| crystal | space group | system | theory | remark | defect formation energy [eV] |
|---|---|---|---|---|---|
| ordered Sn0.1Si0.4Ge0.5 | Cm, no. 8 | neutral vacant Si site (site 1 of 2), 30-atom supercell, referenced to the pure elements | r2SCAN | doubtful: it includes the strain energy of another functional's geometry | 2.01 |
| ordered Sc0.6Al0.4N | R-3m, no. 166 | neutral vacant Al site, 40-atom supercell, referenced to the pure elements | PET-OMat-S (machine-learned potential) | - | 7.88 |
| TiGa3 | Pm-3m | neutral Ti-on-Ga antisite, 32-atom cell, Ga-rich | rVV10 | doubtful: it includes the strain energy of another functional's geometry | -0.03 |
| hexagonal La2O3 | P-3m1 | neutral O vacancy (4-fold site), 30-atom cell, La-rich | PBE | doubtful: it includes the strain energy of another functional's geometry | 0.85 |
| Cs4PBr | R-3m, no. 166 | neutral vacant Cs site (next to 1 Br, 6 Cs and 3 P), 24-atom supercell, referenced to the pure elements | PET-OMat-S (machine-learned potential) | - | 0.78 |
| ordered Ge1.5Si1.5N4 | P31c, no. 159 | neutral vacant N site (next to 1 Ge and 2 Si), 28-atom supercell, referenced to the pure elements | PET-OMat-S (machine-learned potential) | - | 4.09 |
| wurtzite gallium mononitride | P63mc, no. 186 | neutral Ga antisite on the N site, 36-atom supercell at +0.75% equibiaxial strain parallel to (0001), N-rich growth conditions | PBE | - | 7.37 |
| BAlAs2 | P-4m2, no. 115 | neutral vacant As site, 32-atom supercell, referenced to the pure elements | MACE-MPA-0 (machine-learned potential) | - | 1.98 |
| wurtzite cadmium monosulfide | P63mc, no. 186 | neutral vacant Cd site, 36-atom supercell, S-rich conditions | PBE | - | 2.77 |
| ordered Ba0.5Sr0.5Hf0.5Zr0.5O3 | P4/mmm, no. 123 | neutral vacant Sr site (site 1 of 2), 40-atom supercell, referenced to the pure elements | PET-OMat-S (machine-learned potential) | - | 7.80 |
| ordered MoSSe0.5Te0.5 | P3m1, no. 156 | neutral Se antisite on the Mo site (next to 3 S and 3 Te), 24-atom supercell, referenced to the pure elements | rVV10 | - | 4.13 |
| ditantalum pentoxide | Cmmm, no. 65 | neutral vacant Ta site, 28-atom supercell, Ta-rich conditions | PBEsol | - | 13.54 |
| MgCdZnS3 | P3m1, no. 156 | neutral Mg antisite on the Zn site, 24-atom supercell, referenced to the pure elements | PET-OMat-S (machine-learned potential) | - | -1.28 |
| Hf3TaSe7Te | P3m1, no. 156 | neutral vacant Se site (site 7 of 7), 36-atom supercell, referenced to the pure elements | SevenNet-l3i5 (machine-learned potential) | doubtful: it includes the strain energy of another functional's geometry | 2.88 |
| Si3CGe2 | P3m1 | neutral Ge-on-Si antisite (next to 1 C), 24-atom cell, from the pure elements | RPBE | doubtful: it includes the strain energy of another functional's geometry | 0.55 |
| NbReSi | P31m, no. 157 | neutral vacant Si site (6-fold site), 27-atom supercell, referenced to the pure elements | optB88-vdW | doubtful: it includes the strain energy of another functional's geometry | 0.62 |
| YSi2TaO8 | I-4m2, no. 119 | neutral vacant Si site (site 1 of 2), 36-atom supercell, referenced to the pure elements | MACE-MPA-0+D3(BJ) (machine-learned potential) | - | 11.69 |
| Li5CuCl6 | P3m1, no. 156 | neutral vacant Li site (site 3 of 5), 36-atom supercell, referenced to the pure elements | vdW-DF | doubtful: it includes the strain energy of another functional's geometry | 3.63 |
| ordered Si0.5Ge0.5 | Cm, no. 8 | neutral vacant Si site (site 6 of 6), 36-atom supercell, Ge-rich conditions | r2SCAN | doubtful: it includes the strain energy of another functional's geometry | 3.85 |
| Ga3YN4 | P-43m, no. 215 | neutral Ga antisite on the Y site, 32-atom supercell, referenced to the pure elements | PET-OMAD-S (machine-learned potential) | - | 1.01 |
| Cd5ZnSSe5 | P3m1, no. 156 | neutral vacant Cd site (site 3 of 5), 36-atom supercell, referenced to the pure elements | MACE-MPA-0 (machine-learned potential) | - | 2.40 |
| MnRu3 | P63/mmc, no. 194 | neutral Ru antisite on the Mn site, 24-atom supercell, Mn-rich conditions | PET-OMat-S (machine-learned potential) | - | 0.11 |
| rock-salt lanthanum monoselenide | - | neutral vacant La site, 32-atom supercell, La-rich conditions | LDA | - | 2.53 |
| YAl2N3 | P-3m1, no. 164 | neutral N antisite on the Al site, 24-atom supercell, referenced to the pure elements | LDA | doubtful: it includes the strain energy of another functional's geometry | 8.46 |
| Ba2Li2CS | P-6m2, no. 187 | neutral vacant S site, 24-atom supercell, referenced to the pure elements | MS2 | doubtful: it includes the strain energy of another functional's geometry | 4.79 |
| SnSi2C3 | P3m1, no. 156 | neutral vacant Sn site, 24-atom supercell, referenced to the pure elements | PBE | - | 4.42 |
| ordered Hf0.25Ti0.75O2 | P-4m2, no. 115 | neutral vacant Ti site (site 2 of 2), 48-atom supercell, referenced to the pure elements | PBE | - | 15.09 |
| Bi3Sb3Se4S2 | P3m1, no. 156 | neutral vacant Sb site (site 3 of 3), 36-atom supercell, referenced to the pure elements | LDA | doubtful: it includes the strain energy of another functional's geometry | 1.45 |
| MnCo4Ni3 | P-4m2, no. 115 | neutral Ni antisite on the Mn site, 32-atom supercell, referenced to the pure elements | PBEsol | - | -0.01 |
| ordered W0.5Mo0.5Se1.5Te0.5 | P3m1, no. 156 | neutral vacant W site, 24-atom supercell, referenced to the pure elements | PBEsol | doubtful: it includes the strain energy of another functional's geometry | 3.07 |
| MgZn3S2Se2 | P3m1 | neutral S vacancy (next to 3 Mg and 1 Zn), 32-atom cell, from the pure elements | PBE+D3 | doubtful: it includes the strain energy of another functional's geometry | 4.11 |
| W2MoS4Se2 | - | neutral vacant S site (site 2 of 4) in a sheet, 27-atom supercell, referenced to the pure elements | PBEsol | - | 3.10 |